Computed values

orthorhombic TaYSb2O7 (C2221, #20) | r2SCAN, with faces that a learned potential relaxed and DFT didn't | E_form of a 5 nm particle from MLFF-relaxed slabs not re-relaxed in DFT -2.380 eV per atom
hexagonal Ga3Zr6Sc2C4Cl (P-6m2, #187) | r2SCAN, with faces that a learned potential relaxed and DFT didn't | E_form of a 5 nm particle from MLFF-relaxed slabs not re-relaxed in DFT -0.757 eV per atom
tetragonal WO2 (I4/m, #87) | r2SCAN, with faces that a learned potential relaxed and DFT didn't | E_form of a 5 nm particle from MLFF-relaxed slabs not re-relaxed in DFT -1.856 eV per atom
BaSr4Zn2TiN6 (P4/nmm) | r2SCAN, with faces that a learned potential relaxed and DFT didn't | E_form of a 5 nm particle from MLFF-relaxed slabs not re-relaxed in DFT -0.826 eV per atom
Ga3CrO6 (I-4m2) | r2SCAN+U, with faces that a learned potential relaxed and DFT didn't | E_form of a 5 nm particle from MLFF-relaxed slabs not re-relaxed in DFT -2.093 eV per atom
orthorhombic NiLaO3 (Pbcm, #57) | r2SCAN, with faces that a learned potential relaxed and DFT didn't | E_form of a 5 nm particle from MLFF-relaxed slabs not re-relaxed in DFT -2.236 eV per atom
tetragonal Y2LiI3 (I4/mmm, #139), face: (0 0 1) | r2SCAN+rVV10, with faces that a learned potential relaxed and DFT didn't | E_form of a 5 nm particle from MLFF-relaxed slabs not re-relaxed in DFT -1.044 eV per atom
CrB-type YSi (Cmcm) | r2SCAN, with faces that a learned potential relaxed and DFT didn't | E_form of a 5 nm particle from MLFF-relaxed slabs not re-relaxed in DFT -0.650 eV per atom